r2SCAN meta-GGA gives Al₃Ca₂Si₃O₁₃ [No. 11] an electron effective mass of 2.70 m0.
r²SCAN+rVV10 predicts that FeFrS₂ [No. 15] has an electron effective mass of 4.70 m0.
r²SCAN+rVV10 predicts that Na₃KRb₂Br₆ [No. 12] has an electron effective mass of 0.36 m0.
r²SCAN+rVV10 gives Tl4Bi2S5 [Pnma] an electron effective mass of 0.28 m0.
r2SCAN meta-GGA predicts that V₃AgO₈ [No. 12] has an electron effective mass of 1.40 m0.
r²SCAN+U+rVV10 gives NaFeBr3 [Ama2] an electron effective mass of 23.00 m0.
r²SCAN+rVV10 predicts that SrLi₂I₄ [No. 12] has an electron effective mass of 0.68 m0.
r²SCAN+rVV10 predicts that LaSe₂I₂ [No. 2] has an electron effective mass of 5.40 m0.